compound, functional, remark, log10 k_des(200 °C) in s⁻¹, log10 k_des(300 °C) in s⁻¹, log10 k_des(400 °C) in s⁻¹
Al(CH3CH(CH2)CH3)F2 adsorbate on Ni2Al3(10-11) with Al termination, detailed balance with unit sticking on optB88-vdW//rev-vdW-DF2, the same calculation in rev-vdW-DF2 missed its lab check on binding energies, -8.7, -4.0, -0.8